Computed values

With r²SCAN, we obtain for MgTaOs<sub>2</sub> [#225] an elastic shear modulus of 109 GPa and an elastic modulus of 284 GPa.

With r²SCAN, of the electrons alone, at long wavelengths, we obtain for Li2TiSiO5 [P4/nmm] a birefringence Δn of 0.055 and an index of refraction of 1.827.

With optB86b-vdW, we obtain for BiSb2Te4 [R-3m] a formation energy per atom of -0.09 eV/atom.

With r²SCAN, we obtain for Ag<sub>6</sub>Zn<sub>7</sub>(11-26) [#166] a surface energy σ of 1.05 J m⁻².

Calculations on Nb<sub>2</sub>AuAl<sub>3</sub> [#123] with rev-vdW-DF2 yield a D<sub>calc</sub> of 7.78 g cm⁻³, a ΔE vs. competing phases of 156 meV/atom and a DOS at the Fermi level of 0.38 per eV per atom.

With r²SCAN0, we obtain for Cs<sub>3</sub>AlO<sub>3</sub> [#14] a total (electronic + ionic) dielectric constant of 10.6.

Calculations on AgScW<sub>2</sub>O<sub>8</sub> [#12] with r²SCAN with independent particles and HSE06's gap, where absorption reaches 1 per μm (remark: 0.36 eV above the gap) yield a photon energy at which the absorption coefficient reaches 1 μm⁻¹ of 4.59 eV.

Calculations on MgCd<sub>7</sub>Te<sub>8</sub> [#216] with HSEsol yield a net magnetization of 0.00 Bohr magnetons per atom.

With r²SCAN+rVV10, we obtain for Bi<sub>2</sub>MgTe<sub>4</sub> [#166] an elastic shear modulus of 19 GPa and an elastic modulus of 47 GPa.

With r²SCAN+rVV10, we obtain for MgSn<sub>2</sub>Bi<sub>2</sub> [#36] a D<sub>calc</sub> of 7.66 g cm⁻³, a ΔE vs. competing phases of 133 meV/atom, a cohesive energy (E<sub>coh</sub>) of 2.74 eV/atom and a DOS at the Fermi level of 0.30 per eV per atom.

Calculations on CaLaFeSnO6 [Pc] with r²SCAN+U, with HSE06's ε∞ yield a highest piezoelectric coupling k² for thickness-longitudinal vibration of 0.1 %, a maximum piezoelectric voltage constant g<sub>33</sub> of 8.2 mV m/N, a highest thin-film figure of merit for energy harvesting (e31,f²/ε) of 0.6 GPa and a maximum thickness-shear electromechanical coupling coefficient k² of 0.3 %.

With r²SCAN, we obtain for Mg<sub>2</sub>Al<sub>2</sub>S<sub>5</sub> [#164] a r2SCAN electron-phonon coupling constant λ at a doping of 0.05 holes per atom of 0.304, a r2SCAN logarithmically averaged phonon energy ħω_log at a doping of 0.05 holes per atom of 17.6 meV, a r2SCAN-based critical temperature for superconductivity in anisotropic theory under p-type doping of 0.05 holes per atom of 0.1 K and a r2SCAN-calculated critical temperature for superconductivity at a hole doping level of 0.05 per atom of 0.0 K.

Calculations on Ni3Sn4 [C2/m] with r²SCAN yield a r2SCAN product λ⟨ω²⟩ of EPC constant and mean square phonon frequency of 71 meV² and an ω<sub>log</sub> of 14.3 meV.

With AMSET without the carriers' screening of phonons (r²SCAN's bands fitted to HSE06's, with spin-orbit coupling), we obtain for Ag<sub>2</sub>MgGeO<sub>4</sub> [#82] an AMSET-calculated electron mobility μ<sub>e</sub> at 600 K of 18 cm² V⁻¹ s⁻¹, an n-type PF_max at 600 K calculated with AMSET of 2.1 μW/(cm K²), a thermoelectric power from AMSET for 10¹⁹ electrons/cm³ at 600 K of -245 μV/K, a peak dimensionless figure of merit for electron carriers at 600 K with an assumed phonon thermal conductivity κ<sub>ph</sub> of 0.11, an AMSET-calculated n-type mobility at 600 K along the axis with the second-highest mobility of 18 cm² V⁻¹ s⁻¹ and a Fröhlich scattering rate for electrons in the pristine material at 600 K of 265.5 per ps.

With r²SCAN, we obtain for Pb3TiO5 [Pmmn] (remark: without LO-TO splitting) a top zone-centre optical mode of 799 cm⁻¹.

Calculations on CaCuP [#194] (wavelength: 827, thickness: 10) with r²SCAN yield a R at 827 nm of 36 %, a quasi-static Q<sub>LSPR</sub> (−ε<sub>1</sub>/ε<sub>2</sub>) at 827 nm of 0.00, a CIELAB L* of 75, a CIE a* of 1, a b* color value (+ yellow, − blue) of 0.0 and a C* of 1.

With r²SCAN, we obtain for ZrTiAs<sub>2</sub> [#186] an atomic volume of 18.9 Å3/atom.

Calculations on wurtzite LaN [#186] with G0W0 with spin-orbit coupling yield a theoretical band gap E<sub>g</sub> of 2.42 eV.

Calculations on chalcopyrite MgGeAs<sub>2</sub> with HSE06 yield an atomic volume of 24.7 Å3/atom.

Calculations on Nb<sub>2</sub>VC<sub>2</sub> [#160] with r²SCAN yield a net magnetization of 0.00 Bohr magnetons per atom.

With HSE06, we obtain for CuSbTe2 [Pnma] a theoretical minimum direct band gap of 1.06 eV.

Calculations on Ba<sub>2</sub>SiTe<sub>4</sub> [#4] with r²SCAN yield an atomic volume of 38.4 Å3/atom.

With r²SCAN, we obtain for Cu<sub>2</sub>ZnGeTe<sub>2</sub>S<sub>2</sub> [#1] (temperature: 300) a LTC in the direction of easiest heat flow at room temperature from the phonon Boltzmann equation at the r2SCAN level of 6.60 W/mK, a lattice contribution to the thermal conductivity at room temperature (directional average, single isotope per element, r2SCAN + BTE) of 6.21 W/mK, a four-phonon scattering fraction for heat-carrying modes at room temperature from the Boltzmann transport equation with r2SCAN of 11.6 %, a phonon mean-free-path at a normalised accumulated thermal conductivity of 0.5 at room temperature (Peierls–Boltzmann equation, r²SCAN) of 111.6 nm, a phononic thermal conductivity κ<sub>ph</sub> parallel to the crystallographic a axis at room temperature from the BTE at the r2SCAN level of 6.02 W/mK and a component of the lattice thermal conductivity tensor along b at room temperature (DFT-r2SCAN, BTE) of 5.93 W/mK.

With HSEsol, we obtain for Sr<sub>4</sub>SnN<sub>4</sub> [#2] an atomic volume of 18.7 Å3/atom.